CdTe (cadmium telluride), As_Te-V_Te pair, charge +1, atom: Cd with 1 As at 2.54 Å and 2 Te at 2.81 Å, 2.5 Å from the defect by r2SCAN ΔSCF (remark: such values missed their lab check, which had only other elements) => Cd 3d binding energy shift with respect to the pristine bulk 0.26 eV, initial-state Cd 3d binding-energy shift with respect to the pristine crystal 0.22 eV, final-state relaxation contribution to the Cd 3d BE shift from the perfect-lattice value 0.04 eV